{"compound": "a shorted capacitor of polar (Pca21) HfO2 (111) between Ru(0001) electrodes", "system": "6 cation planes thick, hcp Ru strained to fit the film, abrupt single-domain model, polarization counted from cubic fluorite, with 1/2 H added for each outermost cation at its top interface", "method": "LDA on r2SCAN+rVV10 geometries", "remark": "not checked against measurements", "up-minus-down polarization difference in n-type SBH, averaged over both electrodes [eV]": -0.12, "energy of the up-polarized state relative to the down-polarized state [J/m^2]": -0.16}
{"compound": "polar o-phase (Pca21) Hf0.5Zr0.5O2 (111) layer between two grounded Ir (111) contacts", "system": "6 cation planes thick, ordered alloy, fcc Ir strained to fit the film, abrupt single-domain model, polarization counted from cubic fluorite, with 1/2 H added for each outermost cation at its top interface", "method": "PBEsol on r2SCAN+rVV10 geometries", "remark": "not checked against measurements", "up-minus-down polarization difference in n-type SBH, averaged over both electrodes [eV]": -0.16, "energy of the up-polarized state relative to the down-polarized state [J/m^2]": 0.01}
{"compound": "a shorted capacitor of polar (Pca21) Hf0.5Zr0.5O2 (111) between Rh(111) electrodes", "system": "6 cation planes thick, ordered alloy, fcc Rh strained to fit the film, abrupt single-domain model, polarization counted from cubic fluorite, with 1/2 O removed and 1/2 N added for each outermost cation at its top interface", "method": "LDA on r2SCAN+rVV10 geometries", "remark": "not checked against measurements", "up-minus-down polarization difference in n-type SBH, averaged over both electrodes [eV]": -0.14, "energy of the up-polarized state relative to the down-polarized state [J/m^2]": -0.05}
{"compound": "(111)-oriented polar orthorhombic ZrO2 (space group Pca2_1) between short-circuited (0001)-oriented ruthenium electrodes", "system": "6 cation planes thick, hcp Ru strained to fit the film, abrupt single-domain model, polarization counted from cubic fluorite, with 1/2 O removed for each outermost cation at its top interface", "method": "r2SCAN+rVV10", "remark": "not checked against measurements", "up-minus-down polarization difference in n-type SBH, averaged over both electrodes [eV]": -0.14, "energy of the up-polarized state relative to the down-polarized state [J/m^2]": -0.11, "top-electrode bias that makes the up and down polarization states degenerate, to first order [V]": 0.16}
{"compound": "shorted metal-ferroelectric-metal structure of Pca2_1 Hf0.5Zr0.5O2(001) with Ta-terminated TaN(111) as top and bottom electrodes", "system": "8 cation planes thick, ordered alloy, rock-salt TaN strained to fit the film, abrupt single-domain model, polarization counted from cubic fluorite, with 1/2 O removed and 1/2 N added for each outermost cation at its top interface", "method": "PBEsol on r2SCAN+rVV10 geometries", "remark": "not checked against measurements; an electrode reconstructed; a band edge is near the Fermi level in r2SCAN+rVV10, so carriers may spill into the film; electrons in the film probably pin an interface's barrier", "up-minus-down polarization difference in n-type SBH, averaged over both electrodes [eV]": -0.90}
{"compound": "(001)-oriented polar orthorhombic Hf0.5Zr0.5O2 (space group Pca2_1) between short-circuited (110)-oriented molybdenum electrodes", "system": "8 cation planes thick, ordered alloy, bcc Mo strained to fit the film, single domain, polarization counted from cubic fluorite, with Ge in place of all the outermost cations at its top interface", "method": "PBEsol on r2SCAN+rVV10 geometries", "remark": "not checked against measurements; an interface reacted", "up-minus-down polarization difference in n-type SBH, averaged over both electrodes [eV]": -0.72, "energy of the up-polarized state relative to the down-polarized state [J/m^2]": -0.26}
{"compound": "shorted metal-ferroelectric-metal structure of Pca2_1 Hf0.5Zr0.5O2(001) with O-terminated IrO2(100) as top and bottom electrodes", "system": "8 cation planes thick, ordered alloy, rutile IrO2 strained to fit the film, abrupt single-domain model, polarization counted from cubic fluorite, with 1/2 O removed and 1/2 F added for each outermost cation at its top interface", "method": "TASK on r2SCAN+rVV10 geometries", "remark": "not checked against measurements; an electrode reconstructed", "up-minus-down polarization difference in n-type SBH, averaged over both electrodes [eV]": 0.60}
{"compound": "short-circuited CoAl/PbZr0.5Ti0.5O3/CoAl (001) heterostructure with Co-terminated CoAl and with PbZr0.5Ti0.5O3 in the tetragonal P4mm phase", "system": "16 cation planes thick, ending in (Zr,Ti)O2 below and PbO above, ordered alloy, CsCl-type CoAl strained to fit the film, abrupt single-domain model", "method": "RPBE on r2SCAN+rVV10 geometries", "remark": "not checked against measurements; sensitive to spin; a band edge may be pinned at the Fermi level; a band edge is near the Fermi level in r2SCAN+rVV10, so carriers may spill into the film", "up-minus-down polarization difference in n-type SBH, averaged over both electrodes [eV]": 0.06}